Computed values

crystal, symmetry, method, remark, excess enthalpy over a mechanical mixture of Amm2 BeHg3Te4 and Amm2 BeHg3S4 [meV per atom]
BeHg3Te3S, Pm, HSE06 hybrid DFT, doubtful: it includes the strain energy of another functional's geometry, 26.21